Simulation summary

GFN1-xTB (tight binding) predicts that TaMo3S8 (P-6m2, no. 187) (+3% axial strain in the [0001] direction) (remark: doubtful: it relaxed to a cell whose proportions differ from the given one's by over 8%) has a density of states within about 0.4 eV of the Fermi level of 0.208 states/eV per atom, an energy relative to the unstrained cell of 3.479 meV/atom and a uniaxial stress, positive in tension of 1.956 GPa.